Crystal, Space group, Case, Method, Remark, Result
Cr2MnZnF8, C2/m, "(100) surface, 10.2 Å film", r2SCAN, not the ground state, largest spin moment on one atom 4.374 μB
CuGe3As4, Pmn21, -, r2SCAN, -, theoretical band gap 0.00 eV
Cu2MnSiS4, I-42m, -, r2SCAN, without LO-TO splitting, highest zone-center phonon 497 cm-1
Na6MgSn2, C2/m, -, SOGGA, doubtful: it includes the strain energy of another functional's geometry, formation energy -0.12 eV/atom